Compound  System  Method  Remark  Result
Si(100)-(2×1), with one Cl on each dimer atom  etch step (*Si)SiCl3 + Cl(g) → *Si• + SiCl4(g) (Cl• breaking the last Si-Si back bond; once the site has reacted with 2 Cl2), 1.18 nm² cell  transition-state theory on RPBE//r2SCAN+rVV10  r2SCAN+rVV10 missed its lab check on barriers; includes the strain of a crowded layer; semilocal DFT tends to lower or remove radicals' barriers  lg(k/s⁻¹) at 25 °C, reactant already adsorbed 4.4
(2×1) phase of Cl-covered Si(001)  reaction P(SiH3)3(g) + Cl* → P(SiH3)2* + SiH3Cl(g) (exchange with a surface group; the two bonds swap partners) at a surface Ge atom next to Ge, slab model with a 2.36 nm² lateral cell  transition-state theory on ωB97M-V//r2SCAN+rVV10  not checked against measurements  common logarithm of the rate constant in s⁻¹ for the adsorbed reactant to cross the barrier at 800 °C 5.4; common logarithm of the rate constant in s⁻¹ for the adsorbed reactant to cross the barrier at 1000 °C 6.1
α-cristobalite SiO2(101) with a single-silanol surface concentration of 4.9 × 10¹⁴ cm⁻²  reaction O-H* + BMe3 → O-BMe2* + CH4 (first ligand exchange), simulation box cross-sectional area: 1.63 nm2  transition-state theory on rev-vdW-DF2//r2SCAN+rVV10  r2SCAN+rVV10 missed its lab check on barriers  lg(k/s⁻¹) for passage over the barrier from the adsorbed state at 300 °C 4.2; lg(k/s⁻¹) for passage over the barrier from the adsorbed state at 400 °C 5.2